First-principles data

crystal & symmetry & system & functional & remark & result & lab value \\
\hline
Na$_{2}$LiMoF$_{6}$ & Fm$\bar{3}$m & - & MS0 & - & magnetic moment 0.30 μB per atom & - \\
Cd2PtAg & Pmmm & - & GGA-PBEsol & - & density of states within about 0.2 eV of the Fermi level 0.325 states/eV per atom; mean Fermi velocity 9.633 10⁵ m/s; shear modulus (Hill average) 35.90 GPa; Young's modulus (Hill average) 98.40 GPa; Drude plasma energy (mean over directions) 7.354 eV; resistivity times mean free path, ρλ (mean over directions) 10.11 10⁻¹⁶ Ω m² & - \\
Ni2Co3Pd & P-6m2 & -1.5% biaxial strain in the (11-20) plane & LDA (VWN) & - & density of states within about 0.2 eV of the Fermi level 1.102 states/eV per atom; spin polarisation near the Fermi level -70.21 %; largest spin moment on one atom 1.771 μB & - \\
distrontium germanide (Sr$_{2}$Ge) & Fm$\bar{3}$m & - & GLLB-SC & - & electron effective mass 0.56 electron masses & - \\
Nb$_{10}$SnPb & C2/m & -2.25% [100] uniaxial strain & LDA & - & volume 17.8 Å³ per atom & - \\
ordered Si$_{0.5}$Ge$_{0.5}$O$_{2}$ & Cm & - & r2SCAN+D3(BJ)-ATM & - & energy of mixing from SiO2 and GeO2 in the I-4 structure 9.459 meV/atom & - \\
AgLa$_{2}$C$_{3}$O$_{9}$F & P$\bar{6}$m2 & - & LDA & - & formation energy -2.43 eV per atom & - \\
MgSc$_{2}$Pt$_{2}$ & Immm & - & PBEsol+SOC & - & density of states within about 0.2 eV of the Fermi level 0.750 states/eV per atom & - \\
zinc-blende BeS & F-43m & +2% uniaxial strain along [110], other dimensions held & HSE & - & calculated band gap 4.09 eV & unstrained BeS (F-43m): band gap = 5.5 eV \\
ZnCd3STe3 & R3m & - & B3LYP & - & calculated band gap 1.43 eV & - \\
ordered Ga$_{0.2}$Al$_{0.8}$As$_{0.8}$Sb$_{0.2}$ & I$\bar{4}$m2 & - & r²SCAN & - & electron effective mass 0.16 electron masses & - \\
KZnSb & P4/nmm & - & LDA & without LO-TO splitting & highest zone-center phonon 182 cm⁻¹ & - \\